First-principles data

HSE06 ΔSCF on r2SCAN+rVV10 geometries run on clean GaN(10-10) slab, surface Ga atom (bonded to 3 N, and to C of the adsorbate; 0.1 Å above the adsorbate-free surface's top heavy atom; one of 2 alike) beside intact adsorbed hexafluorobutadiene, coverage 1.01 per nm² (remark: its lab check passed, but had no case like this) finished: Ga 2p3/2 CLS relative to the substrate component = 0.34 eV
r2SCAN ΔSCF on r2SCAN+rVV10 geometries run on hydroxylated MgO(111), with 13.1 bridging OH per nm², Ga atom (bonded to 3 C, and to O of the surface) of intact adsorbed GaMe3, coverage 1.09 per nm² (remark: not checked against measurements) finished: Ga 2p3/2 BE shift vs. Ga with 3 C neighbors in gaseous Me3Ga = -3.52 eV, ground-state (initial-state) contribution to the Ga 2p3/2 binding-energy shift relative to Ga bonded to 3 C in gaseous GaMe3 = -2.56 eV, final-state (screening) contribution to the Ga 2p3/2 core-level shift relative to Ga bonded to 3 C in gaseous GaMe3 = -0.96 eV
HSE06 ΔSCF on r2SCAN+rVV10 geometries run on amorphous InGaZnO4 with 6.9 OH per nm², surface Ga atom (bonded to 3 O, and to N of the adsorbate; 0.9 Å below the adsorbate-free surface's top heavy atom) beside the adsorbed product of the step O-H* + O-W(NtBu)2(NMe2)* → (O)2W(NtBu)2* + HNMe2 (earlier: W(NtBu)2(NMe2)2 binds at O-H and loses NMe2 as HNMe2), coverage 0.86 per nm² (remark: its lab check passed, but had no case like this; one small patch, and a learned potential made the glass; the surface is metastable, as it has a lower form; the product may have lower forms) finished: Ga 2p3/2 CLS relative to the substrate component = 0.46 eV
PBEsol ΔSCF on r2SCAN+rVV10 geometries run on clean GaAs(110) slab, surface Ga atom (bonded to 3 As, and to Si of the adsorbate; 0.2 Å below the adsorbate-free surface's top heavy atom) beside the adsorbed product of the step Si2Cl6 → SiCl3* + SiCl3* (SiCl3 = trichlorosilyl), coverage 0.74 per nm² (remark: its lab check passed, but had no case like this; the product may have lower forms) finished: Ga 2p3/2 CLS relative to the substrate component = 0.05 eV
HSE06 ΔSCF on r2SCAN+rVV10 geometries run on pristine β-Ga₂O₃(010), surface Ga atom (bonded to 5 O; 1.7 Å below the adsorbate-free surface's top heavy atom) beside reacted HCl (split into Cl (on Ga) and H (on O)), coverage 0.73 per nm² (remark: its lab check passed, but had no case like this; the surface is metastable, as it has a lower form; other products may be lower) finished: Ga 2p3/2 CLS relative to the substrate component = 0.09 eV
RPBE ΔSCF on r2SCAN+rVV10 geometries run on distorted form of the adsorbate-free c-TaN(100) surface, Ga atom (bonded to 3 C, and to N of the surface) of intact adsorbed GaEt3, coverage 0.65 per nm² (remark: not checked against measurements; the thin slab distorts; the surface is metastable, as it has a lower form; the slab is probably too thin, so it may be 0.4 eV off) finished: ΔBE(Ga 2p3/2) + Φ(adsorbate-free surface), relative to Ga coordinated to 3 C in gaseous GaEt3 = -2.41 eV
r2SCAN ΔSCF on r2SCAN+rVV10 geometries run on Ge(100)-p(2×2) (clean, buckled dimers), Ga atom (bonded to 3 C, and to Ge of the surface) of intact adsorbed GaMe3, coverage 0.78 per nm² (remark: not checked against measurements; at best metastable, as a reacted form is lower) finished: Ga 2p3/2 BE shift vs. Ga with 3 C neighbors in gaseous Me3Ga = -2.96 eV, ground-state (initial-state) contribution to the Ga 2p3/2 binding-energy shift relative to Ga bonded to 3 C in gaseous GaMe3 = -0.72 eV, final-state (screening) contribution to the Ga 2p3/2 core-level shift relative to Ga bonded to 3 C in gaseous GaMe3 = -2.24 eV
HSE06 ΔSCF on r2SCAN+rVV10 geometries run on hydroxylated SnO₂(110) surface of rutile carrying 4.7 terminal plus 4.7 bridging OH per nm², Ga atom (in C4H10Ga; bonded to 2 C, and to 2 O of the surface) of the adsorbed product of the step O-H* + GaEt3 → O-GaEt2* + C2H6, coverage 0.78 per nm² (remark: not checked against measurements; the product may have lower forms) finished: Ga 2p3/2 BE shift relative to Ga with 3 C neighbors in free GaEt3 molecules = -0.65 eV